Relaxed structures from a DFT study of these cases:
- Sc in place of one Rh atom in the top plane of the stepped Rh(211) surface
- Sc in place of one Rh atom 0.7 Å below the stepped Rh(211) surface
- Sc in place of one Rh atom 2.2 Å below the stepped Rh(211) surface
- Sc in place of one Rh atom 4.5 Å below the stepped Rh(211) surface

They can include metastable forms, forms that only their symmetry keeps from distorting, and reference structures, such as a clean host or a free molecule. Many lattices were held, and may come from another functional. Learned potentials proposed many of the starting structures, and made any amorphous part.

A slab (55 Rh and 1 Sc atoms), relaxed in rev-vdW-DF2 with the first 16 atoms held:
56
Lattice="8.5123 0 0 -1.7025 8.3403 0 0 0 23.6" pbc="T T F"
Rh 4.256 1.738 5.5
Rh 5.959 3.823 5.5
Rh -0.851 5.908 5.5
Rh 0.851 7.993 5.5
Rh 6.81 1.39 6.277
Rh 0 3.475 6.277
Rh 1.702 5.56 6.277
Rh 3.405 7.645 6.277
Rh 0.851 1.042 7.054
Rh 2.554 3.128 7.054
Rh 4.256 5.213 7.054
Rh 5.959 7.298 7.054
Rh 3.405 0.695 7.831
Rh 5.107 2.78 7.831
Rh 6.81 4.865 7.831
Rh 0 6.95 7.831
Rh 5.978 0.337 8.579
Rh 7.675 2.415 8.579
Rh 0.868 4.505 8.581
Rh 2.57 6.588 8.581
Rh 1.715 2.075 9.375
Rh 3.416 4.161 9.381
Rh 5.12 6.245 9.375
Rh -1.695 8.334 9.383
Rh 4.267 1.731 10.144
Rh 5.967 3.814 10.144
Rh -0.849 5.901 10.135
Rh 0.859 7.992 10.135
Rh 6.811 1.389 10.914
Rh 0.008 3.478 10.882
Rh 1.706 5.558 10.908
Rh 3.403 7.637 10.882
Rh 0.845 1.047 11.698
Rh 2.549 3.125 11.702
Rh 4.258 5.217 11.702
Rh 5.953 7.303 11.698
Rh 3.397 0.703 12.449
Rh 6.8 4.872 12.449
Rh 0.01 6.942 12.423
Rh 5.106 2.781 12.471
Rh 0.853 4.508 13.2
Rh 2.564 6.603 13.2
Rh 5.976 0.349 13.264
Rh 7.663 2.415 13.264
Rh -1.681 8.323 14.04
Rh 1.678 2.084 14.064
Rh 3.414 4.163 14.069
Rh 5.103 6.279 14.064
Rh 4.252 1.751 14.739
Rh 5.945 3.824 14.739
Rh -0.867 5.914 14.726
Rh 0.842 8.007 14.726
Rh -0.011 3.57 15.465
Rh 1.659 5.596 15.456
Rh 3.309 7.637 15.465
Sc 6.919 1.301 15.643

A slab (55 Rh and 1 Sc atoms), relaxed in rev-vdW-DF2 with the first 16 atoms held:
56
Lattice="8.5123 0 0 -1.7025 8.3403 0 0 0 23.6" pbc="T T F"
Rh 4.256 1.738 5.5
Rh 5.959 3.823 5.5
Rh -0.851 5.908 5.5
Rh 0.851 7.993 5.5
Rh 6.81 1.39 6.277
Rh 0 3.475 6.277
Rh 1.702 5.56 6.277
Rh 3.405 7.645 6.277
Rh 0.851 1.042 7.054
Rh 2.554 3.128 7.054
Rh 4.256 5.213 7.054
Rh 5.959 7.298 7.054
Rh 3.405 0.695 7.831
Rh 5.107 2.78 7.831
Rh 6.81 4.865 7.831
Rh 0 6.95 7.831
Rh 5.972 0.337 8.585
Rh 7.68 2.414 8.579
Rh 0.87 4.502 8.583
Rh 2.575 6.588 8.579
Rh 1.716 2.074 9.377
Rh 3.418 4.159 9.377
Rh 5.114 6.249 9.372
Rh -1.695 8.335 9.372
Rh 5.97 3.822 10.122
Rh -0.848 5.905 10.14
Rh 0.855 7.981 10.122
Rh 4.261 1.734 10.156
Rh 6.806 1.385 10.909
Rh -0.002 3.471 10.905
Rh 1.706 5.563 10.905
Rh 3.409 7.65 10.909
Rh 0.85 1.04 11.689
Rh 2.559 3.123 11.708
Rh 4.258 5.214 11.689
Rh 5.967 7.291 11.687
Rh 6.797 4.869 12.433
Rh -0.006 6.962 12.433
Rh 3.409 0.712 12.498
Rh 5.092 2.773 12.498
Rh 5.964 0.343 13.243
Rh 7.645 2.415 13.22
Rh 0.858 4.512 13.215
Rh 2.568 6.622 13.22
Rh 1.685 2.089 14.021
Rh 3.397 4.186 14.02
Rh 5.132 6.234 14.041
Rh -1.677 8.32 14.041
Rh 6.012 3.837 14.742
Rh 0.847 7.937 14.742
Rh -0.849 5.906 14.75
Sc 4.207 1.777 15.059
Rh 6.809 1.406 15.481
Rh -0.012 3.505 15.465
Rh 1.671 5.566 15.465
Rh 3.389 7.644 15.481

A slab (55 Rh and 1 Sc atoms), relaxed in rev-vdW-DF2 with the first 16 atoms held:
56
Lattice="8.5123 0 0 -1.7025 8.3403 0 0 0 23.6" pbc="T T F"
Rh 4.256 1.738 5.5
Rh 5.959 3.823 5.5
Rh -0.851 5.908 5.5
Rh 0.851 7.993 5.5
Rh 6.81 1.39 6.277
Rh 0 3.475 6.277
Rh 1.702 5.56 6.277
Rh 3.405 7.645 6.277
Rh 0.851 1.042 7.054
Rh 2.554 3.128 7.054
Rh 4.256 5.213 7.054
Rh 5.959 7.298 7.054
Rh 3.405 0.695 7.831
Rh 5.107 2.78 7.831
Rh 6.81 4.865 7.831
Rh 0 6.95 7.831
Rh 5.976 0.333 8.584
Rh 7.684 2.423 8.56
Rh 0.871 4.502 8.584
Rh 2.567 6.582 8.56
Rh 1.713 2.072 9.383
Rh 3.42 4.162 9.383
Rh 5.122 6.249 9.378
Rh -1.694 8.327 9.378
Rh 5.965 3.817 10.144
Rh -0.825 5.886 10.131
Rh 0.858 7.988 10.144
Rh 4.274 1.723 10.157
Rh 6.825 1.399 10.893
Rh 0.007 3.471 10.91
Rh 1.708 5.554 10.91
Rh 3.399 7.629 10.893
Rh 0.816 1.038 11.698
Rh 2.554 3.127 11.701
Rh 4.253 5.248 11.698
Rh 5.969 7.289 11.71
Rh 6.804 4.87 12.448
Rh -0.006 6.955 12.447
Rh 3.38 0.705 12.458
Rh 5.093 2.802 12.458
Rh 7.688 2.431 13.239
Rh 0.87 4.502 13.228
Rh 2.56 6.577 13.239
Sc 5.953 0.352 13.286
Rh 1.717 2.067 14.063
Rh 3.426 4.159 14.063
Rh 5.133 6.2 14.092
Rh -1.643 8.327 14.092
Rh -0.845 5.902 14.727
Rh 4.252 1.741 14.789
Rh 5.977 3.778 14.753
Rh 0.899 7.984 14.753
Rh 6.816 1.417 15.5
Rh -0.009 3.507 15.469
Rh 1.67 5.563 15.469
Rh 3.379 7.634 15.5

A slab (55 Rh and 1 Sc atoms), relaxed in rev-vdW-DF2 with the first 16 atoms held:
56
Lattice="8.5123 0 0 -1.7025 8.3403 0 0 0 23.6" pbc="T T F"
Rh 4.256 1.738 5.5
Rh 5.959 3.823 5.5
Rh -0.851 5.908 5.5
Rh 0.851 7.993 5.5
Rh 6.81 1.39 6.277
Rh 0 3.475 6.277
Rh 1.702 5.56 6.277
Rh 3.405 7.645 6.277
Rh 0.851 1.042 7.054
Rh 2.554 3.128 7.054
Rh 4.256 5.213 7.054
Rh 5.959 7.298 7.054
Rh 3.405 0.695 7.831
Rh 5.107 2.78 7.831
Rh 6.81 4.865 7.831
Rh 0 6.95 7.831
Rh 5.976 0.335 8.578
Rh 7.677 2.418 8.578
Rh 0.866 4.505 8.581
Rh 2.569 6.591 8.581
Rh 1.681 2.078 9.385
Rh 3.412 4.164 9.388
Rh 5.11 6.278 9.385
Rh -1.686 8.327 9.379
Rh 4.24 1.736 10.146
Rh 5.957 3.839 10.146
Rh -0.848 5.902 10.151
Rh 0.858 7.991 10.151
Sc 6.806 1.393 10.926
Rh 0.026 3.499 10.92
Rh 1.706 5.557 10.921
Rh 3.387 7.615 10.92
Rh 0.868 1.041 11.724
Rh 2.557 3.126 11.721
Rh 4.258 5.209 11.721
Rh 5.963 7.281 11.724
Rh 3.437 0.7 12.469
Rh 5.089 2.795 12.491
Rh 6.812 4.833 12.469
Rh -0.005 6.954 12.462
Rh 0.871 4.503 13.244
Rh 2.572 6.586 13.244
Rh 5.976 0.338 13.277
Rh 7.674 2.417 13.277
Rh 1.722 2.073 14.086
Rh 3.404 4.171 14.117
Rh 5.123 6.239 14.086
Rh -1.695 8.334 14.071
Rh -0.849 5.907 14.747
Rh 0.853 7.991 14.747
Rh 4.261 1.732 14.779
Rh 5.965 3.819 14.779
Rh 6.779 1.416 15.499
Rh -0.005 3.534 15.507
Rh 1.665 5.591 15.49
Rh 3.346 7.639 15.507
